Relaxed structures from a DFT study of As on Ga's site near the interface of Al2O3 on cation-terminated In0.5Ga0.5As(001)

They can include metastable forms and reference structures, such as a clean host or a free molecule. Learned potentials proposed many of the starting structures, and made any amorphous part.

A periodic cell (Al58As49Ga27H2In28O98, charge -2), relaxed in r2SCAN:
262
Lattice="11.849 0 0 0 11.7451 0 0.4268 0.5867 31.418" pbc="T T T"
In 6.54 5.614 0.023
In 0.461 0.11 0.061
Ga 9.103 3.125 0.098
O 7.882 10.584 0.124
Ga 2.671 3.294 0.236
In 11.441 6.581 0.266
In 6.138 0.049 0.458
Ga 8.976 9.255 0.841
Ga 2.911 9.162 0.859
As 4.4 4.711 1.495
As 7.665 1.792 1.646
As 10.273 4.686 1.655
As 7.547 7.444 1.742
As 1.694 1.649 1.817
As 1.564 7.441 1.809
As 10.563 10.743 1.867
As 4.439 10.604 2.006
In 0.055 3.181 3.13
In 5.933 3.239 3.074
Ga 9.037 0.324 3.207
Ga 3.118 6.046 3.174
Ga 8.897 6.043 3.243
In 6.013 8.931 3.292
In 0.092 9.077 3.311
Ga 3.015 0.317 3.393
As 1.714 4.593 4.612
As 7.664 10.504 4.605
As 4.48 1.758 4.704
As 10.328 1.77 4.697
As 7.537 4.586 4.678
As 4.351 7.538 4.713
As 10.321 7.523 4.663
As 1.701 10.503 4.778
In 6.058 0.199 6.128
In 0.116 6.066 6.115
Ga 8.981 9.027 6.121
In 11.905 0.248 6.181
Ga 8.927 3.147 6.16
Ga 3.053 3.169 6.155
In 5.988 6.083 6.175
Ga 3.042 9.024 6.217
As 1.699 1.697 7.616
As 7.601 1.672 7.64
As 4.401 4.608 7.634
As 10.353 4.574 7.555
As 1.676 7.535 7.626
As 7.606 7.58 7.582
As 4.449 10.492 7.6
As 10.328 10.47 7.613
Ga 8.989 6.048 8.981
Ga 3.077 0.21 9.074
Ga 8.966 0.18 9.106
In 5.992 3.14 9.133
In 11.907 3.112 9.113
Ga 3.045 6.071 9.099
In 6.018 9.03 9.109
In 11.914 8.988 9.112
As 1.658 4.619 10.541
As 7.623 4.669 10.498
As 10.355 7.399 10.49
As 4.437 7.512 10.545
As 1.697 10.482 10.499
As 4.422 1.64 10.583
As 10.315 1.643 10.567
As 7.605 10.47 10.573
Ga 9.018 8.886 11.909
Ga 3.014 3.14 11.986
Ga 8.862 3.124 12.002
Ga 3.052 8.999 11.956
In 11.873 11.824 12.03
In 6.128 0.299 12.126
In 11.943 6.029 12.114
In 6.076 6.108 12.076
As 1.615 1.666 13.412
As 4.446 4.576 13.429
As 10.268 10.287 13.367
As 4.444 10.43 13.371
As 10.334 4.501 13.529
As 1.735 7.551 13.504
As 7.8 1.649 13.601
As 7.682 7.548 13.592
Ga 3.049 11.919 14.734
In 6.007 3.044 14.881
Ga 3.158 6.081 14.879
In 11.781 8.854 14.935
In 6.099 9.171 15.012
In 11.856 2.974 15.068
Ga 9.034 5.957 15.051
As 9.613 11.145 16.027
As 7.191 11.384 16.042
As 1.522 10.626 16.172
As 4.468 1.419 16.279
As 1.851 4.526 16.295
As 4.483 7.593 16.424
As 7.568 4.508 16.487
As 10.376 7.333 16.652
As 10.459 1.606 16.929
Ga 2.788 9.039 17.473
Ga 3.134 2.867 17.604
Ga 8.973 9.308 17.621
In 6.509 6.537 17.744
In 0.538 6.017 17.928
Ga 8.809 2.983 18.105
In 0.627 0.382 18.194
O 1.496 7.863 18.195
In 6.064 0.401 18.337
O 7.451 8.313 18.298
O 1.705 2.153 18.636
O 4.393 3.342 18.936
O 7.858 1.588 18.98
H 9.461 3.981 19.114
O 2.628 10.037 19.107
O 8.654 10.296 19.279
O 3.462 6.058 19.51
O 4.303 0.701 19.645
O 0.737 4.757 19.696
Al 4.671 4.873 19.738
Al 1.147 8.69 19.691
Al 7.154 9.35 19.73
O 5.592 10.157 19.725
O 6.154 5.892 19.767
O 11.334 9.359 19.787
Al 1.183 3.074 20.036
Al 3.932 10.762 20.119
O 11.736 11.757 20.117
Al 10.176 10.761 20.179
Al 4.385 2.284 20.565
O 11.992 7.222 20.617
Al 8.049 1.534 20.771
O 11.515 2.592 20.8
O 6.292 2.23 20.93
Al 3.202 6.865 20.981
O 2.386 8.379 20.968
O 2.627 3.026 21.074
O 9.627 0.608 21.163
Al 0.539 5.654 21.186
O 7.257 8.263 21.18
Al 6.265 6.76 21.339
O 4.817 4.093 21.355
Al 10.984 8.492 21.409
O 8.59 3.171 21.521
O 9.622 9.747 21.57
Al 11.467 0.946 21.68
O 3.204 10.695 21.832
Al 10.337 3.38 21.902
Al 6.731 3.741 21.907
O 7.379 11.964 21.926
O 2.198 5.723 21.971
O 4.632 6.988 22.006
O 4.319 1.303 22.197
O 11.012 5.023 22.15
O 1.29 1.01 22.421
Al 3.125 4.149 22.412
O 6.987 5.49 22.352
O 9.894 7.488 22.468
Al 8.481 8.653 22.522
O 0.38 9.209 22.509
Al 2.203 9.314 22.468
Al 6.012 1.148 22.585
Al 2.911 0.439 22.826
Al 9.018 11.515 22.809
O 11.049 2.415 23.229
O 10.893 11.573 23.155
O 6.541 2.757 23.367
Al 10.331 6.095 23.439
O 1.654 3.821 23.603
O 2.912 8.153 23.648
O 4.204 4.805 23.69
O 8.528 10.031 23.738
Al 1.096 2.143 23.805
Al 3.851 6.615 23.785
O 7.617 7.735 23.843
O 8.848 1.223 23.941
Al 11.863 10.324 23.857
Al 7.352 6.023 24.024
O 1.831 10.388 24.123
O 9.023 5.223 24.219
O 6.181 0.508 24.37
O 2.834 1.348 24.378
O 11.789 6.422 24.417
Al 7.347 1.823 24.595
Al 1.22 5.166 24.721
Al 10.353 1.682 24.844
O 5.292 6.84 24.767
Al 2.429 9.021 25.114
Al 8.182 8.969 25.126
O 12.131 1.512 25.232
Al 5.089 4.718 25.233
O 6.858 4.838 25.236
O 11.05 9.583 25.236
O 2.667 5.982 25.261
O 6.363 9.572 25.419
O 9.49 7.6 25.566
Al 8.584 4.163 25.691
Al 11.428 7.807 25.703
O 10.263 3.368 25.766
Al 6.1 11.263 25.836
Al 3.738 1.507 25.886
Al 5.412 8.185 25.921
O 4.674 3.074 25.956
O 7.846 2.555 26.071
O 1.27 8.338 26.224
O 3.749 8.794 26.242
O 9.78 0.514 26.25
O 1.06 4.34 26.297
O 4.602 11.836 26.544
O 8.614 9.722 26.718
Al 10.306 10.528 26.694
Al 0.778 1.073 26.83
O 4.572 5.389 26.911
Al 2.656 5.132 27.008
O 11.171 6.581 27.036
O 2.431 1.517 27.125
Al 11.447 3.674 27.067
Al 9.407 6.665 27.053
O 6.604 7.492 27.093
O 12.129 11.198 27.05
O 8.765 5.05 27.247
O 6.976 12.071 27.194
Al 8.493 1.291 27.342
Al 2.626 8.115 27.604
Al 4.894 3.688 27.723
O 11.578 2.083 27.859
O 1.951 6.468 27.985
Al 7.659 8.845 28.047
Al 5.635 6.346 28.134
O 3.138 3.834 28.198
O 10.854 9.461 28.201
Al 5.446 12.129 28.347
Al 12.138 6.21 28.432
O 4.196 7.575 28.411
O 4.945 2.115 28.456
O 8.849 2.667 28.527
O 6.31 4.625 28.467
O 8.893 7.467 28.47
O 6.091 9.718 28.465
Al 0.39 10.433 28.607
Al 8.054 4.221 28.709
O 11.77 4.502 28.672
O 1.987 9.547 28.686
Al 3.112 1.979 28.76
O 9.258 12.049 28.798
O 3.745 11.922 29.15
Al 10.572 1.426 29.209
Al 5.218 8.572 29.443
Al 10.026 8.478 29.455
O 8.475 9.509 29.522
O 11.466 7.189 29.665
O 11.764 11.782 29.706
O 6.208 7.118 29.753
Al 3.051 10.494 29.764
Al 8.096 11.166 29.779
O 6.547 12.048 29.821
O 1.734 2.137 29.899
Al 0.651 3.538 30.008
O 8.35 4.743 30.424
O 10.908 2.678 30.557
O 4.195 9.39 30.584
H 4.118 3.218 30.669
O 1.506 4.65 31.054
O 10.471 8.791 31.178
O 2.15 10.783 31.242

A periodic cell (Al58As49Ga27H2In28O98, charge -2), relaxed in r2SCAN:
262
Lattice="11.849 0 0 0 11.7451 0 0.4268 0.5867 31.418" pbc="T T T"
In 6.541 5.619 0.026
In 0.462 0.113 0.071
Ga 9.105 3.133 0.104
O 7.869 10.584 0.133
Ga 2.674 3.308 0.256
In 11.427 6.596 0.28
In 6.126 0.058 0.455
Ga 2.909 9.172 0.864
Ga 8.968 9.265 0.858
As 4.381 4.746 1.504
As 7.639 1.813 1.64
As 10.253 4.707 1.666
As 1.673 1.669 1.831
As 1.544 7.468 1.817
As 7.524 7.468 1.753
As 10.544 10.771 1.878
As 4.42 10.632 2.011
In 11.886 3.211 3.139
In 5.91 3.264 3.074
Ga 9 0.358 3.206
Ga 3.089 6.074 3.183
Ga 8.874 6.072 3.253
In 5.992 8.962 3.299
In 0.074 9.104 3.318
Ga 2.994 0.344 3.404
As 1.678 4.636 4.627
As 7.623 10.549 4.617
As 4.45 1.797 4.715
As 10.277 1.822 4.691
As 7.505 4.62 4.681
As 4.316 7.58 4.716
As 10.291 7.564 4.672
As 1.674 10.537 4.787
In 11.845 0.287 6.149
In 11.93 6.112 6.132
Ga 8.946 9.077 6.124
In 6.014 0.239 6.151
Ga 3.018 3.214 6.159
Ga 8.899 3.208 6.179
In 5.951 6.12 6.166
Ga 3.014 9.065 6.23
As 1.609 1.755 7.578
As 4.362 4.663 7.64
As 10.303 4.655 7.593
As 1.635 7.592 7.642
As 7.562 7.628 7.569
As 4.391 10.544 7.631
As 10.29 10.525 7.618
As 7.566 1.725 7.651
Ga 2.945 0.27 9.042
Ga 8.943 6.157 9.024
Ga 8.932 0.247 9.111
In 5.959 3.198 9.135
In 11.87 3.181 9.117
Ga 3.001 6.125 9.106
In 5.983 9.061 9.104
In 11.872 9.051 9.125
As 4.274 1.732 10.494
As 7.582 4.737 10.508
As 1.598 10.566 10.549
As 10.308 1.686 10.588
As 1.611 4.685 10.556
As 10.305 7.524 10.552
As 4.385 7.572 10.556
As 7.617 10.477 10.554
In 5.918 0.233 11.856
Ga 2.96 3.216 12.011
Ga 8.908 3.226 11.962
Ga 2.952 9.036 11.954
In 6.008 6.147 12.084
In 11.879 6.091 12.118
Ga 9.064 9.041 12.061
In 11.806 11.89 12.162
As 7.312 1.905 13.203
As 4.351 10.502 13.338
As 1.579 1.788 13.48
As 4.329 4.694 13.472
As 1.606 7.655 13.526
As 10.307 4.564 13.584
As 7.644 7.595 13.556
As 10.071 10.597 13.625
Ga 3.039 0.281 14.746
In 5.933 3.223 14.941
Ga 3.028 6.187 14.904
In 11.706 9.065 14.931
In 6.01 9.192 14.869
Ga 8.976 6.062 15.066
In 11.892 3.136 15.204
As 8.574 1.002 15.287
As 1.584 10.675 16.184
As 4.502 1.499 16.288
As 7.463 10.836 16.344
As 4.511 7.612 16.366
As 7.634 4.509 16.5
As 1.789 4.72 16.46
As 10.392 7.459 16.645
As 10.534 1.591 16.873
Ga 2.887 9.068 17.385
Ga 8.81 9.16 17.496
Ga 3.134 2.952 17.613
In 6.461 6.472 17.738
In 0.64 0.439 18.148
Ga 8.919 2.904 18.095
In 6.108 0.446 18.245
In 0.493 6.189 18.24
O 1.571 7.98 18.179
O 7.394 8.213 18.352
O 1.78 2.137 18.656
O 4.415 3.349 18.944
O 7.885 1.525 18.959
O 2.786 10.071 19.088
H 9.367 3.957 19.163
O 8.785 10.174 19.158
O 3.438 6.033 19.518
O 4.39 0.707 19.619
Al 1.37 8.975 19.593
Al 7.232 9.313 19.743
O 5.708 10.185 19.746
O 0.783 4.657 19.761
Al 4.662 4.864 19.771
O 6.138 5.872 19.774
O 11.506 9.325 19.804
Al 1.221 2.994 20.076
Al 10.25 10.666 20.137
Al 4.064 10.787 20.139
O 11.785 11.718 20.077
O 11.868 7.003 20.506
Al 4.43 2.269 20.564
Al 8.072 1.488 20.754
O 11.536 2.518 20.822
O 6.329 2.215 20.926
Al 3.172 6.844 20.986
O 2.334 8.351 20.954
O 9.647 0.521 21.126
O 2.664 2.967 21.11
Al 0.538 5.546 21.241
O 7.284 8.223 21.188
Al 6.27 6.738 21.341
Al 11.057 8.37 21.341
O 4.831 4.06 21.371
O 8.624 3.107 21.536
O 9.67 9.603 21.465
Al 11.496 0.864 21.656
O 3.237 10.652 21.818
Al 10.361 3.303 21.93
Al 6.768 3.71 21.911
O 7.41 11.942 21.932
O 2.202 5.695 22.003
O 4.624 6.962 21.989
O 4.359 1.243 22.183
O 11.034 4.928 22.224
O 1.312 0.955 22.416
Al 3.146 4.11 22.432
O 6.998 5.463 22.352
O 9.946 7.416 22.475
Al 8.55 8.584 22.497
O 0.393 9.091 22.52
Al 2.211 9.279 22.471
Al 6.045 1.12 22.592
Al 9.041 11.502 22.805
Al 2.939 12.147 22.818
O 10.916 11.488 23.091
O 11.072 2.35 23.256
O 6.572 2.727 23.372
Al 10.347 6.04 23.468
O 1.671 3.773 23.616
O 2.932 8.121 23.639
O 4.222 4.777 23.699
O 8.59 9.985 23.688
Al 1.105 2.09 23.805
Al 3.864 6.583 23.781
O 7.65 7.705 23.834
Al 11.858 10.243 23.83
O 8.884 1.183 23.956
Al 7.356 5.999 24.029
O 1.832 10.343 24.097
O 9.022 5.189 24.236
O 6.214 0.48 24.373
O 2.858 1.308 24.372
O 11.806 6.377 24.441
Al 7.378 1.793 24.6
Al 1.239 5.125 24.73
O 5.312 6.822 24.753
Al 10.371 1.676 24.882
Al 8.211 8.949 25.1
Al 2.442 8.988 25.105
O 12.149 1.476 25.245
Al 5.096 4.697 25.245
O 6.862 4.816 25.248
O 11.064 9.556 25.243
O 2.683 5.955 25.262
O 6.387 9.554 25.397
O 9.509 7.574 25.565
Al 8.59 4.147 25.705
Al 11.443 7.774 25.707
O 10.28 3.357 25.783
Al 6.118 11.24 25.842
Al 3.748 1.486 25.889
Al 5.429 8.17 25.903
O 4.68 3.055 25.965
O 7.867 2.532 26.073
O 1.285 8.315 26.222
O 3.764 8.772 26.232
O 9.797 0.5 26.272
O 1.079 4.316 26.312
O 4.617 11.817 26.542
O 8.625 9.707 26.698
Al 10.323 10.508 26.696
Al 0.79 1.054 26.848
O 4.581 5.377 26.918
Al 2.666 5.118 27.021
O 2.444 1.504 27.129
Al 11.463 3.664 27.085
O 11.179 6.568 27.054
Al 9.416 6.654 27.06
O 6.605 7.484 27.09
O 12.143 11.178 27.063
O 6.989 12.054 27.199
O 8.771 5.041 27.255
Al 8.502 1.276 27.358
Al 2.634 8.102 27.605
Al 4.904 3.673 27.734
O 11.59 2.07 27.871
O 1.956 6.456 27.992
Al 7.658 8.842 28.033
Al 5.639 6.341 28.138
O 3.151 3.823 28.212
O 10.852 9.455 28.212
Al 5.45 12.108 28.347
O 4.197 7.566 28.418
O 6.081 9.716 28.445
O 4.955 2.098 28.461
O 8.856 2.662 28.532
O 6.316 4.617 28.475
Al 12.145 6.205 28.453
O 8.892 7.465 28.468
Al 0.392 10.421 28.623
Al 8.06 4.215 28.717
O 11.779 4.495 28.686
O 1.99 9.532 28.692
Al 3.122 1.968 28.767
O 9.26 12.048 28.819
O 3.747 11.91 29.148
Al 10.577 1.421 29.222
Al 5.221 8.572 29.441
Al 10.015 8.477 29.461
O 8.462 9.507 29.514
O 11.462 7.19 29.677
O 11.767 11.775 29.717
O 6.216 7.121 29.751
Al 3.052 10.484 29.766
Al 8.095 11.162 29.79
O 6.543 12.034 29.823
O 1.743 2.13 29.907
Al 0.66 3.532 30.022
O 8.362 4.747 30.423
O 10.913 2.675 30.57
O 4.201 9.389 30.59
H 4.122 3.215 30.698
O 1.508 4.652 31.061
O 10.454 8.798 31.185
O 2.148 10.785 31.24

A periodic cell (Al58As49Ga27H2In28O98, charge -1, net moment 1 μB), relaxed in r2SCAN:
262
Lattice="11.849 0 0 0 11.7451 0 0.4268 0.5867 31.418" pbc="T T T"
In 6.536 5.625 0.021
In 0.471 0.109 0.065
Ga 9.104 3.131 0.101
O 7.884 10.588 0.131
Ga 2.676 3.303 0.244
In 11.438 6.599 0.273
In 6.141 0.058 0.458
Ga 2.919 9.166 0.859
Ga 8.982 9.267 0.852
As 4.398 4.731 1.508
As 7.662 1.804 1.654
As 10.269 4.702 1.658
As 7.546 7.459 1.747
As 1.694 1.66 1.825
As 1.561 7.458 1.82
As 10.563 10.764 1.88
As 4.436 10.621 2.006
In 0.059 3.206 3.125
In 5.934 3.259 3.079
Ga 9.035 0.349 3.218
Ga 3.117 6.069 3.184
Ga 8.896 6.062 3.246
In 6.013 8.954 3.289
In 0.096 9.1 3.318
Ga 3.019 0.338 3.398
As 1.706 4.621 4.625
As 7.655 10.529 4.617
As 4.477 1.784 4.715
As 10.324 1.813 4.703
As 7.534 4.614 4.688
As 4.349 7.574 4.721
As 10.315 7.552 4.671
As 1.701 10.532 4.788
In 6.054 0.229 6.137
In 0.111 6.103 6.121
Ga 8.976 9.057 6.127
In 11.904 0.291 6.17
Ga 3.05 3.201 6.159
Ga 8.93 3.193 6.173
In 5.988 6.12 6.172
Ga 3.044 9.061 6.224
As 1.687 1.737 7.624
As 7.607 1.706 7.646
As 10.343 4.635 7.588
As 4.395 4.653 7.635
As 1.67 7.579 7.635
As 7.599 7.614 7.599
As 4.438 10.534 7.625
As 10.323 10.52 7.608
Ga 8.982 6.113 9.025
Ga 8.976 0.226 9.11
Ga 3.057 0.257 9.083
In 5.994 3.184 9.111
In 11.906 3.165 9.115
Ga 3.037 6.114 9.097
In 6.015 9.067 9.116
In 11.911 9.054 9.095
As 7.616 4.69 10.518
As 10.344 7.517 10.52
As 1.659 10.546 10.53
As 4.409 1.707 10.569
As 10.314 1.7 10.587
As 1.649 4.676 10.551
As 4.42 7.559 10.554
As 7.598 10.529 10.578
Ga 3.022 9.044 11.949
Ga 3.022 3.204 11.98
Ga 8.863 3.163 12.035
Ga 8.976 8.982 11.953
In 6.127 0.389 12.087
In 6.041 6.117 12.059
In 11.929 6.112 12.091
In 11.897 11.954 12.077
As 4.415 10.527 13.315
As 10.334 10.348 13.429
As 1.657 1.771 13.467
As 4.426 4.611 13.468
As 10.328 4.6 13.52
As 7.683 7.547 13.547
As 1.731 7.588 13.514
As 7.805 1.66 13.608
In 6.033 9.141 14.806
Ga 3.077 11.979 14.761
In 6.037 3.085 14.863
Ga 3.115 6.104 14.919
In 11.837 8.891 14.996
In 11.948 3.211 15.054
Ga 9.032 6.019 15.077
As 9.766 11.296 15.9
As 1.555 10.694 16.184
As 4.504 1.485 16.312
As 7.378 10.887 16.276
As 4.525 7.619 16.366
As 7.561 4.539 16.489
As 1.793 4.708 16.467
As 10.45 1.778 16.748
As 10.354 7.433 16.669
Ga 2.877 9.077 17.387
Ga 8.76 9.21 17.493
Ga 3.11 2.933 17.619
In 6.438 6.491 17.782
In 0.499 0.503 18.082
Ga 8.776 2.986 18.076
In 0.462 6.192 18.242
O 1.544 7.986 18.153
In 6.064 0.463 18.302
O 7.418 8.183 18.412
O 1.707 2.141 18.624
O 7.85 1.552 18.941
O 4.381 3.344 18.947
H 9.469 3.912 19.116
O 2.787 10.048 19.08
O 8.732 10.221 19.155
O 3.42 6.038 19.507
O 4.329 0.722 19.624
Al 1.347 8.971 19.581
O 0.754 4.659 19.747
O 5.712 10.259 19.68
Al 4.632 4.858 19.776
O 6.117 5.854 19.79
Al 7.22 9.329 19.757
O 11.493 9.345 19.809
O 11.717 11.758 20.01
Al 1.191 2.995 20.068
Al 10.213 10.672 20.122
Al 4.033 10.797 20.134
O 11.834 7.004 20.48
Al 4.392 2.273 20.582
Al 8.046 1.496 20.754
O 11.505 2.528 20.812
O 6.3 2.216 20.916
O 2.303 8.341 20.943
Al 3.141 6.835 20.982
O 9.613 0.528 21.119
O 2.632 2.967 21.1
Al 0.501 5.548 21.231
O 7.225 8.247 21.206
Al 11.03 8.373 21.332
O 4.797 4.053 21.375
Al 6.24 6.741 21.353
O 9.631 9.593 21.437
O 8.596 3.118 21.516
Al 11.465 0.871 21.638
O 3.218 10.642 21.804
Al 10.333 3.309 21.931
Al 6.737 3.713 21.912
O 7.38 11.942 21.922
O 2.165 5.687 21.987
O 4.59 6.955 21.986
O 4.332 1.232 22.187
O 11.001 4.934 22.218
O 1.287 0.951 22.396
Al 3.108 4.109 22.434
O 6.966 5.465 22.359
O 9.922 7.418 22.465
Al 8.523 8.586 22.496
O 0.369 9.084 22.513
Al 2.187 9.268 22.462
Al 6.018 1.113 22.601
Al 9.018 11.507 22.801
Al 2.908 12.128 22.822
O 10.896 11.477 23.054
O 11.048 2.346 23.247
O 6.55 2.722 23.366
Al 10.318 6.048 23.472
O 1.645 3.771 23.611
O 2.911 8.118 23.632
O 4.196 4.773 23.697
O 8.578 9.988 23.681
Al 1.081 2.084 23.794
Al 3.845 6.582 23.792
O 7.638 7.707 23.836
Al 11.838 10.244 23.817
O 8.866 1.186 23.947
Al 7.317 6.007 24.041
O 1.819 10.348 24.075
O 8.993 5.194 24.237
O 6.198 0.477 24.373
O 2.83 1.301 24.367
O 11.786 6.379 24.434
Al 7.361 1.793 24.6
Al 1.217 5.127 24.727
O 5.31 6.826 24.737
Al 10.348 1.683 24.886
Al 2.429 8.994 25.096
Al 8.203 8.953 25.099
O 12.126 1.469 25.235
Al 5.076 4.669 25.239
O 6.838 4.805 25.248
O 11.05 9.563 25.234
O 2.664 5.957 25.255
O 6.379 9.556 25.395
O 9.501 7.577 25.56
Al 8.571 4.15 25.705
Al 11.43 7.779 25.703
O 10.267 3.363 25.779
Al 6.106 11.239 25.846
Al 3.727 1.474 25.885
Al 5.422 8.171 25.897
O 4.662 3.038 25.962
O 7.856 2.532 26.07
O 1.273 8.321 26.214
O 3.754 8.77 26.218
O 9.779 0.503 26.267
O 1.065 4.314 26.308
O 4.601 11.81 26.54
O 8.617 9.709 26.697
Al 10.313 10.512 26.694
Al 0.773 1.054 26.839
O 4.566 5.367 26.904
Al 2.652 5.114 27.016
O 11.17 6.567 27.048
O 2.426 1.497 27.126
Al 11.449 3.667 27.085
Al 9.406 6.654 27.055
O 6.599 7.479 27.082
O 12.127 11.179 27.058
O 6.975 12.056 27.201
O 8.755 5.043 27.254
Al 8.489 1.279 27.361
Al 2.626 8.101 27.595
Al 4.889 3.668 27.732
O 11.577 2.071 27.867
O 1.947 6.457 27.984
Al 7.653 8.841 28.032
Al 5.629 6.336 28.126
O 3.136 3.817 28.206
O 10.846 9.452 28.206
Al 12.137 6.205 28.446
O 4.192 7.564 28.404
O 6.078 9.713 28.441
Al 5.442 12.107 28.352
O 4.943 2.095 28.463
O 8.835 2.663 28.535
O 6.3 4.615 28.471
O 8.886 7.464 28.465
Al 12.235 10.418 28.616
Al 8.044 4.217 28.719
O 11.773 4.495 28.685
O 1.984 9.529 28.685
Al 3.11 1.96 28.761
O 9.258 12.047 28.815
O 3.739 11.905 29.147
Al 10.578 1.414 29.223
Al 5.215 8.566 29.432
Al 10.013 8.475 29.458
O 8.458 9.503 29.516
O 6.206 7.114 29.745
O 11.457 7.185 29.674
O 11.767 11.772 29.715
Al 3.046 10.477 29.763
Al 8.095 11.16 29.788
O 6.54 12.03 29.828
O 1.738 2.13 29.909
Al 0.655 3.533 30.02
O 8.345 4.746 30.431
O 10.909 2.675 30.566
O 4.197 9.38 30.584
H 4.132 3.232 30.684
O 1.508 4.649 31.063
O 10.466 8.803 31.179
O 2.149 10.775 31.243
